Calculated properties

AlNi2P (010) [P2_1/c, No. 14] (10.9 Å thick layer) was studied in HISS, where its electron work function equals 4.90 eV.